rearranged bare monoclinic ZrO2(001) after adsorption of 8.4 HCl/nm² (lateral cell area of 1.07 nm²) was studied in r2SCAN+rVV10 (remark: a rebuilt layer, which a real surface needn't reach; from a provisional projection), where its average O-Zr back-bond ICOHP before surface modification (bonds that stay intact, surface O that receives 1 added H) equals -5.83 eV and its mean ICOHP of the intact O–Zr back bonds after modification, for surface O bonded to 1 added H equals -4.14 eV.